Calculated properties

formula; functional; remark; thermochemical threshold energy at 0 K [eV]
the gas-phase dissociative electron attachment e⁻ + ScEt2(NH2) → ScEt2 + NH2⁻; CCSD(T)//ωB97X-D3(BJ); not checked against measurements; 3.87
gas-phase dissociative electron attachment e⁻ + CrCp(OH) → Cr(OH)⁻ + Cp; r2SCAN-D4//ωB97X-D3(BJ); not checked against measurements; 2.58
gas-phase dissociative ionization e⁻ + P(iPr)3 → P(iPr)2 + iPr⁺ + 2 e⁻; PBE0-D3(BJ)//ωB97X-D3(BJ); not checked against measurements; 9.98
the gas-phase dissociative ionization e⁻ + RuCpEt → RuCp⁺ + C2H5 + 2 e⁻; CCSD(T)//ωB97X-D3(BJ); "not checked against measurements; some of this molecule's thresholds have a large triples correction"; 8.95